First-principles data

Task: estimate the r²SCAN result for an O atom (bonded to 1 Ga and 2 Zn; 3.78 Å from the defect) at interstitial H (charge +1; as a hydroxyl; nearest metals Zn at 2.4 Å, Zn at 2.4 Å, Ga at 2.7 Å, In at 2.9 Å and Zn at 3.4 Å) in a-InGaZnO4 at a low density of 4.75 g/cm³ (remark: not checked against measurements; a learned potential made the glass; without the cell's charged background, about 0.2 eV higher per unit of positive charge; with the core hole its sign may differ).
Answer: initial-state O 1s binding energy relative to the average for oxygen in the defect-free film 0.00 eV and change in the atom's initial-state O 1s binding energy on introducing the defect -0.04 eV